First-principles data

[HSEsol] SnGe3Si2N8 (Pm): theoretical largest Eg near the Fermi energy = 3.473 eV, theoretical HOMO-LUMO energy gap ΔEHL = 3.473 eV
[r²SCAN+rVV10] Ta2Se5 (Pmmn), sheet, 1 layer: electron effective mass = 0.38 m0
[DFT (PBE)] hafnium silicon selenide(100) (P4/nmm, no. 129), 5.3 Å thick film: theoretical energy gap = 0.00 eV
[DFT (PBE)] niobium disilicide, slab model of the (0001) surface, thickness ≈ 9 Å: vacuum work function = 4.08 eV
[PET-OMat-S (machine-learned potential)] Mn₃S₂Se(010) (Immm, no. 71), 7.3 Å thick film: specific surface energy = 0.29 J/m2
[MS2] Cu₂Al₃ (P3̄m1, no. 164), substitutional gold on the copper site, 1/12 substitution (remark: doubtful: it includes the strain energy of another functional's geometry): energy of substitution = -0.33 eV
[B3LYP+D3(BJ)-ATM] ordered Sc₀.₅In₀.₅N(112̄0) (P3m1, no. 156), 3.6 Å thick film: theoretical smallest valence-to-conduction band gap at the same k-point = 2.917 eV
[PBEsol+D3] ordered Si₀.₂₅Ge₀.₇₅O₂ (P1, no. 1) (remark: doubtful: it includes the strain energy of another functional's geometry): formation enthalpy = -1.73 eV atom⁻¹
[MEAM (force field)] MnFeCo (I4mm), (100) surface, 5.6 Å film: specific surface energy = 2.04 J/m2
[DFT (PBE)] MgAl(001) (P2/m, no. 10), 7.6 Å thick film: vacuum work function = 3.38 eV
[RPBE] Ni₃Al₄(001) (C2/m, no. 12), 6.2 Å thick film: vacuum work function = 4.11 eV
[PBE+D3(BJ)] Li2TeO3 (C2/c): cell length a = 5.024 Å, b lattice parameter = 9.552 Å, lattice parameter c = 13.06 Å, density ρ = 4.036 g/cm^3, mean nearest-neighbor separation = 1.905 Å, lattice angle β of the conventional cell = 95.64 degrees
[PBE0] NaSc₃HgSb₂As₂ (Cmm2, no. 35) (remark: doubtful: it includes the strain energy of another functional's geometry): energy of mixing ΔE_mix (reference states: NaSc₃HgSb₄ and NaSc₃HgAs₄, both in space group P4̄3m) = 2.220 meV per atom
[DFT (PBE)] SnSi3 (R3m): cell volume per atom = 24.0 Å3/atom
[PET-OMat-S (machine-learned potential)] Ti₄VCrC₄ (C2/m, no. 12), neutral titanium-site vacancy (site 1 of 2), 30-site supercell, all Δμ = 0 relative to the elemental phases: E_form = 3.93 eV
[revPBE] YGaAl₂O₆ (R3, no. 146): electron effective mass = 0.38 m0
[optB86b-vdW] ordered GaAs₀.₅Sb₀.₅(112̄0) (P3m1, no. 156), 8.4 Å thick film: theoretical energy gap = 1.03 eV [lab value: bulk GaAs0.5Sb0.5 (alloy, F-43m): band gap = 0.81 eV]
[DFT (PBE)] orthorhombic indium monosulfide (remark: doubtful: it includes the strain energy of another functional's geometry): formation enthalpy = -0.49 eV atom⁻¹ [lab value: formation enthalpy = -33 kcal/mol (298 K)]
[PBEsol+D3] CsGaS2-mC16 (C2/c), (001) surface, 11.0 Å film (remark: doubtful: it includes the strain energy of another functional's geometry): specific surface energy = 0.55 J/m2
[DFT (PBE)] BaSrNb₂O₆ (P4/mmm, no. 123), neutral interstitial strontium, 30-site supercell, all Δμ = 0 relative to the elemental phases (remark: doubtful): E_form = 7.13 eV
[PBE+D3(BJ)] ordered MoSe₁.₅Te₀.₅ (Pmc2₁, no. 26): cell length a = 3.333 Å, b lattice parameter = 5.759 Å, lattice parameter c = 13.07 Å, density ρ = 7.369 g/cm^3, mean nearest-neighbor separation = 2.558 Å, mean interlayer spacing ⟨d⟩ = 6.533 Å
[r2SCAN meta-GGA] TiNbRu2 (P4/mmm), (110) surface, 4.3 Å film (remark: doubtful: it includes the strain energy of another functional's geometry): specific surface energy = 2.28 J/m2
[DFT (PBEsol)] orthorhombic LaGaO3 (Pnma), (001) surface, 11.0 Å film: mean nearest-neighbor separation = 2.035 Å, extent of the slab's atomic coordinates along the surface normal = 10.12 Å, shortest interatomic distance = 1.889 Å
[optB86b-vdW] NbWSn₂S₈ (Cm, no. 8), two-dimensional crystal, 2 monolayers (remark: doubtful): vacuum work function = 5.83 eV